Y4Rh2Pt [R-3m]
functional: DFT-r2SCAN
unscreened plasma energy of free electrons: 4.01 eV
least unscreened plasma energy over polarisations: 3.84 eV
lowest plasmon: 11.03 eV
plasmonic quality −ε1/ε2 at 633 nm: 0.14
sunlight absorbed by an opaque piece: 44 %
daylight through a 10 nm film: 32 %

B2 Ni1 Ta2 [P4/mbm]
functional: DFT-r2SCAN
unscreened plasma energy of free electrons: 3.73 eV
least unscreened plasma energy over polarisations: 3.63 eV
lowest plasmon: 22.26 eV
sunlight absorbed by an opaque piece: 48 %
daylight through a 10 nm film: 25 %
width of hyperbolic range: 0.00 eV

Sr2NiPd3Sn4 [P-4m2]
functional: DFT-r2SCAN
unscreened plasma energy of free electrons: 4.82 eV
least unscreened plasma energy over polarisations: 3.19 eV
lowest plasmon: 12.05 eV
plasmonic quality −ε1/ε2 at 633 nm: 0.81
sunlight absorbed by an opaque piece: 34 %
daylight through a 10 nm film: 41 %

Al1 Hf1 Pt1 [P-62c]
functional: DFT-r2SCAN
unscreened plasma energy of free electrons: 2.07 eV
least unscreened plasma energy over polarisations: 1.33 eV
lowest plasmon: 18.25 eV
sunlight absorbed by an opaque piece: 46 %
daylight through a 10 nm film: 18 %
width of hyperbolic range: 0.09 eV

CaYPd5P2 [P4/mmm]
functional: DFT-r2SCAN
unscreened plasma energy of free electrons: 3.09 eV
least unscreened plasma energy over polarisations: 2.32 eV
lowest plasmon: 12.04 eV
plasmonic quality −ε1/ε2 at 633 nm: 0.22
sunlight absorbed by an opaque piece: 42 %
daylight through a 10 nm film: 24 %

Br1 Cu1 S1 [P-3m1]
functional: r2SCAN+rVV10
unscreened plasma energy of free electrons: 2.16 eV
least unscreened plasma energy over polarisations: 1.45 eV
lowest plasmon: 2.14 eV
width of clear window above plasmon: 0.07 eV
plasmonic quality −ε1/ε2 at 633 nm: 1.9
sunlight absorbed by an opaque piece: 48 %

Y2MgPd3Al4 [P-4m2]
functional: DFT-r2SCAN
unscreened plasma energy of free electrons: 5.04 eV
least unscreened plasma energy over polarisations: 2.95 eV
lowest plasmon: 14.22 eV
plasmonic quality −ε1/ε2 at 633 nm: 1.1
sunlight absorbed by an opaque piece: 32 %
daylight through a 10 nm film: 48 %

Ge2 Ni2 Pr1 [I4/mmm]
functional: DFT-r2SCAN
unscreened plasma energy of free electrons: 4.78 eV
least unscreened plasma energy over polarisations: 4.37 eV
lowest plasmon: 16.01 eV
sunlight absorbed by an opaque piece: 47 %
daylight through a 10 nm film: 40 %
width of hyperbolic range: 0.00 eV